575 °C-grown GaSe + 30% InSe alloy (anion share 1, Cd dopant at 10^16.3 atoms/cm³) | Our DFT code (r2SCAN) (remark: an upper limit) | common logarithm of the compensating charge per cubic centimetre 12
diamond (C) doped with boron to 10^19 cm⁻³ at a growth temperature of 1400 °C | VASP (PBEsol) (remark: an upper limit) | common logarithm of the compensating charge per cubic centimetre 12
CuAlO2 containing 10^17.5 Mg atoms/cm³, grown at 890 °C, anion richness 1 (0 = anion-poor, 1 = anion-rich) and copper share 1 | VASP (PBEsol with hybrid band edges) | common logarithm of the compensating charge per cubic centimetre 17.26 | supersaturation in energy terms -0.661 eV
1100 °C-grown WS2 + 10% WSe2 alloy (anion share 0.6, Nb dopant at 10^20.6 atoms/cm³) | VASP (PBEsol with hybrid band edges) (remark: an upper limit) | common logarithm of the compensating charge per cubic centimetre 12
gallium-doped germanium grown at 600 °C with a dopant concentration of 10^20.11 cm⁻³ | HSE (25% exact exchange in Si, 33% in Ge) defect energies in mass action (remark: an upper limit) | common logarithm of the compensating charge per cubic centimetre 12
ZnTe with P impurities at 10^17 cm⁻³, grown at 700 °C under conditions corresponding to 0.3 on a scale from anion-poor (0) to anion-rich (1) | VASP (PBEsol) (remark: an upper limit) | common logarithm of the compensating charge per cubic centimetre 12
boron-doped germanium grown at 600 °C with a dopant concentration of 10^20.12 cm⁻³ | Our DFT code (r2SCAN) (remark: an upper limit) | common logarithm of the compensating charge per cubic centimetre 12
GaP with Be impurities at 10^17.3 cm⁻³, grown at 750 °C under conditions corresponding to 0.3 on a scale from anion-poor (0) to anion-rich (1) | Our DFT code (r2SCAN) (remark: an upper limit) | common logarithm of the compensating charge per cubic centimetre 12
CuI, doped with 10^16.5 cm⁻³ Na, grown at 190 °C with anion share 0.75 | HSE (33% exact exchange) defect energies in mass action (remark: an upper limit) | common logarithm of the compensating charge per cubic centimetre 12
WS2 with Nb impurities at 10^20.4 cm⁻³, grown at 1000 °C under conditions corresponding to 0.85 on a scale from anion-poor (0) to anion-rich (1) | HSE06 defect energies with mass action (remark: an upper limit) | common logarithm of the compensating charge per cubic centimetre 12
SnS with Na impurities at 10^19.05 cm⁻³, grown at 350 °C under conditions corresponding to 1 on a scale from anion-poor (0) to anion-rich (1) | VASP (PBEsol with hybrid band edges) (remark: an upper limit) | common logarithm of the compensating charge per cubic centimetre 12
500 °C-grown InAs + 47% GaAs alloy (anion share 0.65, Be dopant at 10^17.3 atoms/cm³) | Our DFT code (r2SCAN) (remark: an upper limit) | common logarithm of the compensating charge per cubic centimetre 12
CuGaO2 containing 10^19.5 Mg atoms/cm³, grown at 625 °C, anion richness 0.5 (0 = anion-poor, 1 = anion-rich) and copper share 1 | Our DFT code (r2SCAN) (remark: an upper limit) | common logarithm of the compensating charge per cubic centimetre 12
SnSe, doped with 10^18.56 cm⁻³ Na, grown at 300 °C with anion share 1 | VASP (PBEsol with hybrid band edges) (remark: an upper limit) | common logarithm of the compensating charge per cubic centimetre 12
4H polytype of SiC containing 10^17.8 Al dopant atoms/cm³ after 1600 °C growth in a 10^−1 bar hydrogen ambient with anion share 1 followed by annealing at 1200 °C | Our DFT code (r2SCAN) (remark: hydrogen from H2 or its compound with the anion, whichever gives it the lower chemical potential; an upper limit) | common logarithm of the compensating charge per cubic centimetre 12
SiGe:Ga (14% Ge, N_Ga = 10^19.5 cm⁻³, T_growth = 800 °C) | Our DFT code (r2SCAN) (remark: an upper limit) | common logarithm of the compensating charge per cubic centimetre 12
AlSb grown in a hydrogen ambient (10^−1 bar, 540 °C, anion share 0.3) with Mg at a doping level of 10^17.6 cm⁻³ and given a post-growth anneal at 450 °C | Our DFT code (r2SCAN) (remark: an upper limit) | common logarithm of the compensating charge per cubic centimetre 12
(P, O)-codoped MoS2 (10^19.2 and 10^16.6 cm⁻³, respectively) grown at 1100 °C with anion share 0.55 under a hydrogen partial pressure of 10^−4 bar and post-annealed at 600 °C | HSE06 defect energies with mass action (remark: hydrogen from H2 or its compound with the anion, whichever gives it the lower chemical potential; an upper limit) | common logarithm of the compensating charge per cubic centimetre 12
Si, doped with 10^19.71 cm⁻³ Ga, grown at 1200 °C | Our DFT code (r2SCAN) (remark: an upper limit) | common logarithm of the compensating charge per cubic centimetre 12
AlN with Mg impurities at 10^19 cm⁻³, grown at 1400 °C under conditions corresponding to 1 on a scale from anion-poor (0) to anion-rich (1) | Our DFT code (r2SCAN) (remark: an upper limit) | common logarithm of the compensating charge per cubic centimetre 12
Si:B,Sn grown at 1150 °C with [B] = 10^18.65 cm⁻³ and [Sn] = 10^19.1 cm⁻³ | Our DFT code (r2SCAN) (remark: an upper limit) | common logarithm of the compensating charge per cubic centimetre 12
GaAs with 32% AlAs, doped with 10^17.4 cm⁻³ Be, grown at 700 °C with anion share 0.5 | HSE (33% exact exchange) defect energies in mass action (remark: an upper limit) | common logarithm of the compensating charge per cubic centimetre 12
BAs with Be impurities at 10^18.95 cm⁻³, grown at 900 °C under conditions corresponding to 0.25 on a scale from anion-poor (0) to anion-rich (1) | Our DFT code (r2SCAN) (remark: an upper limit) | common logarithm of the compensating charge per cubic centimetre 12
GeO2 grown in a hydrogen ambient (10^0 bar, 1100 °C, anion share 1) with Ga at a doping level of 10^15 cm⁻³ and given a post-growth anneal at 1000 °C | Our DFT code (r2SCAN) (remark: hydrogen from H2 or its compound with the anion, whichever gives it the lower chemical potential; an upper limit) | common logarithm of the compensating charge per cubic centimetre 12
solid solution of 17 mol% ZnTe in MgTe, N-doped at a level of 10^15.6 cm⁻³, grown under hydrogen (10^0 bar, 600 °C, anion share 0.7) and thermally annealed at 600 °C | VASP (PBEsol) (remark: an upper limit) | common logarithm of the compensating charge per cubic centimetre 12
GaAs with 8% GaSb, doped with 10^16.1 cm⁻³ Zn, grown at 500 °C with anion share 0.2 and 10^−1 bar of hydrogen, annealed at 400 °C | VASP (PBEsol with hybrid band edges) (remark: an upper limit) | common logarithm of the compensating charge per cubic centimetre 12
700 °C-grown ZnTe + 1% CdTe alloy (anion share 0.5, As dopant at 10^17.5 atoms/cm³) | Our DFT code (r2SCAN) (remark: an upper limit) | common logarithm of the compensating charge per cubic centimetre 12
600 °C-grown GaAs + 40% GaP alloy (anion share 0.4, Be dopant at 10^17.15 atoms/cm³) | HSE (33% exact exchange) defect energies in mass action (remark: an upper limit) | common logarithm of the compensating charge per cubic centimetre 12
aluminum-doped germanium grown at 720 °C with a dopant concentration of 10^20.2 cm⁻³ | HSE (25% exact exchange in Si, 33% in Ge) defect energies with mass action (remark: an upper limit) | common logarithm of the compensating charge per cubic centimetre 12
MoSe2 grown in a hydrogen ambient (10^−3.5 bar, 900 °C, anion share 0.3) with Nb at a doping level of 10^19.6 cm⁻³ and given a post-growth anneal at 425 °C | Our DFT code (r2SCAN) (remark: an upper limit) | common logarithm of the compensating charge per cubic centimetre 12
thallium-doped silicon grown at 1200 °C with a dopant concentration of 10^16 cm⁻³ | Our DFT code (r2SCAN) (remark: an upper limit) | common logarithm of the compensating charge per cubic centimetre 12
SnO2 grown in a hydrogen ambient (10^−1 bar, 800 °C, anion share 1) with Al at a doping level of 10^15.2 cm⁻³ and given a post-growth anneal at 750 °C | VASP (PBEsol) (remark: hydrogen from H2 or its compound with the anion, whichever gives it the lower chemical potential; an upper limit) | common logarithm of the compensating charge per cubic centimetre 12